Computed values

- Cs2CeI5Br [Cm]: DFT (r2SCAN) volume 47 Å³ per atom
- TbPd2Ge2 [I4/mmm]: PET-OMat-S (machine-learned potential) volume 19 Å³ per atom
- RuB [I41md]: PET-MAD-S 1.6 (machine-learned potential) volume 10 Å³ per atom
- La2Rh2Zn [C2/c]: DFT (PBEsol) volume 21 Å³ per atom
- ordered K0.5Li0.5NbO3 [R3]: vdW-DF-cx volume 12 Å³ per atom
- Mn2AlZn [P4/mmm]: rSCAN (remark: doubtful) volume 14 Å³ per atom
- SiGeC3 [Cm]: DFT (r2SCAN) volume 10 Å³ per atom
- ordered MgSb0.5As1.5 [Cmc21]: DFT (r2SCAN) volume 28 Å³ per atom